CCSD(T)//ωB97X-D3(BJ) gives the gas-phase dissociative electron attachment e⁻ + HMe-amd → CH3NCCH3 + NHMe⁻ (parent molecule: N,N'-dimethylacetamidine) (remark: not checked against measurements) a thermochemical threshold Eth(0 K) of 3.44 eV.
ωB97M-V/SMD//B3LYP-D4 gives the aqueous cleavage of the Si-Ge bond of SiHF2-GeH3 (a cluster model of SiGe) by HF (3 further explicit waters, etchant at 1 mol/L, associative path) (remark: this method missed its lab check) an electronic energy of the post-reaction complex with respect to the separated reactants of -137.3 kJ mol⁻¹.
DFT (LDA) predicts that perovskite LaScO3 ((111) film at +2% biaxial strain, space group P21/c, pseudocubic axes a ≤ b ≤ c) (remark: the same calculation in PBEsol on the r2SCAN+rVV10 structure missed its lab check) has a high-frequency dielectric constant along a of 5.14, a b-axis optical permittivity of 5.14 and a cc component of the high-frequency dielectric tensor ε∞ of 4.98.
HSE06-D3(BJ)//r²SCAN+rVV10 gives the reaction O-H* + Ru(acac)2(CO)2 → O-Ru(acac)(CO)2* + Hacac (Ru(acac)2(CO)2 = bis(acetylacetonato)dicarbonylruthenium) on native oxide of tungsten, modeled as amorphous WO3 with 4.1 OH per nm² (in-plane cell area 1.46 nm²) (remark: not checked against measurements; one patch of a glass that a learned potential made) a reaction energy from the separated reactants to the adsorbed products of -1.14 eV, a ΔE, separated reactants → separated products of -0.22 eV and a desorption energy of the gaseous by-product of 0.92 eV.
RPBE gives the Al-terminated θ-CuAl2(110)/Al2-terminated θ-CuAl2(110) interface with 14.7 × 10¹⁴ O atoms/cm² (stacking from bottom to top, close-packed rows parallel) (remark: the same calculation in r2SCAN missed its lab check; an idealized interface; the parted faces rebuild; a lower structure may exist) an interface-stack work of separation, weakest plane of 0.99 J/m2.
r²SCAN+rVV10//rev-vdW-DF2 gives the reaction Ru(acac)2(CO)2* → Ru(acac)2(CO)* + CO* on Al-terminated RuAl(100) precovered with 1.9 acac per nm² (1.61 nm² cell, acac: acetylacetonate) (remark: the same calculation in rev-vdW-DF2 missed its lab check on clean surfaces' barriers; the barrier may be too high, as the path starts above the reactants' lowest state; the saddle has no imaginary mode on a rigid slab; the clean surface was searched harder than the layer; it binds differently on the clean surface) a transition-state energy relative to that on the clean surface, both referenced to the gas phase of 0.21 eV.
LAK on r²SCAN geometries gives a Zn atom (neighbours O at 1.93, 1.96, 2.16 and 2.18 Å; H at 1.64 Å; nearest metal Zn at 2.83 Å; 1.64 Å from the defect) at interstitial H (charge 0; as H on metal; nearest metals Zn at 1.6 Å, Zn at 1.8 Å, In at 2.7 Å, Zn at 2.9 Å and Zn at 2.9 Å) in In-Zn-O in the amorphous phase (In:Zn at. ratio 1:5) (remark: a learned potential made the glass; the structure isn't a minimum in HSE06; this form is never the stable one in HSE06) an integrated s spin density within the atom's PAW sphere of -0.001 electrons, a p component of the local spin magnetization in the PAW sphere of 0.002 electrons and a spin-up minus spin-down d occupation in the atom's PAW sphere of 0.073 electrons.
r²SCAN+rVV10 predicts that Gd-doped wurtzite AlN with Gd on 33.3% of cation sites (biaxially strained (0%) (0001) film, single Al32Gd16N48 SQS, coherent polarization reversal through the layered hexagonal phase) (remark: not checked against measurements) has a polarization reversal barrier of 374.4 meV per formula unit and an energy of the switched state relative to the initial state, with the dopant sites unchanged of 2.4 meV per formula unit.